formula & symmetry & method & fractional change in magnetic moment per fractional change in volume & bulk modulus (K) [GPa] \\
\hline
VZn2Ga & P4/mmm & r2SCAN meta-GGA & 5.26 & 110 \\
Heusler Co₂TiSi & - & r2SCAN meta-GGA & 1.29 & 217 \\
MgV₂Pd₉ & P4/mmm & r2SCAN meta-GGA & 1.76 & 167 \\
ZrMnSi & Pnma & r2SCAN meta-GGA & 1.05 & 127 \\